First-principles data

Formula  Space group  Theory  Resistivity at 300 K [μΩ cm]
WMoRu3Rh3  No. 38  DFT (PBEsol)  13.5
Zr3Ga  No. 59  DFT (PBEsol)  116.4